DFT results

When the reaction N-H* + HfCl4 → N-HfCl3* + HCl at a full inhibitor layer of aniline (bound by aniline + NH2* → C6H6N* + NH3; 3.8 per nm²), less one molecule per cell, on aminated (001) facet of monoclinic HfO2 with bridge sites occupied by NH2 at 3.8 groups/nm² and OH at 3.8 groups/nm² (cell footprint 1.06 nm², gas pressure set to 10 Pa) is calculated with transition-state theory on ωB97M-V//r2SCAN+rVV10 (remark: not checked against measurements; the slab has a lower form; with estimated vibrations), the log10(r_net / s⁻¹) per site at 150 °C, competing reactions neglected is -3.3, the log10(r_net / s⁻¹) per site at 250 °C, competing reactions neglected is -0.2 and the log10(r_net / s⁻¹) per site at 350 °C, competing reactions neglected is 1.9.
We ran transition-state theory on rev-vdW-DF2//r2SCAN+rVV10 on the reaction Ru(CO)3(tmm·H)* + H2 → RuH(CO)3(tmm·H)* + H* (with that H on an atom that held the fragment) on TiN(111), with a full layer of O in the places of the next N, and H on one O in three, carrying the product of O-H* + Ru(tmm)(CO)3 → O-Ru(CO)3(tmm·H)* (cell footprint 0.93 nm², gas pressure set to 10 Pa) (remark: not checked against measurements; a by-product's leaving isn't counted; a product has no bond to the surface, and might desorb; from a constrained structure, not a true saddle; other bonds change too; the precursor's own reaction is doubtful; the product can fall back, so it assumes a further step that takes 1 s; the reference surface relaxed to a lower form; with estimated vibrations) and found that its log10(r_net / s⁻¹) per site at 150 °C, competing reactions neglected is -6.9, its log10(r_net / s⁻¹) per site at 250 °C, competing reactions neglected is -7.6, its log10(r_net / s⁻¹) per site at 350 °C, competing reactions neglected is -8.0 and its log10(r_net / s⁻¹) per site at 450 °C, competing reactions neglected is -8.4.